Simulation summary

Crystal; System; Theory; Remark; Result
pristine (111) facet of Al; ordered monolayer of the phosphonic acid C11H25O3P (R-PO(OH)2 → RPO3H* + ½ H2, R = undecyl), 4.84 molecules/nm², 1 per cell; rev-vdW-DF2; not checked against measurements; work function of the uncoated surface 4.32 eV
amorphous In-Ga-Zn-O (In:Ga:Zn = 1:1:2); "O atom (bonded to 1 In, 1 Ga and 2 Zn; 3.25 Å from the defect) at an O vacancy (charge 0; the missing O was bonded to 2 In and 2 Zn; nearest metals Zn at 1.6 Å, In at 1.9 Å, In at 2.4 Å, Zn at 2.6 Å and Ga at 3.3 Å)"; r2SCAN meta-GGA; "not checked against measurements; a learned potential made the glass; with the core hole its sign may differ"; "initial-state O 1s binding-energy shift (relative to its element's mean in the defect-free film) 0.04 eV; initial-state O 1s binding-energy shift (relative to the same atom without the defect) -0.14 eV"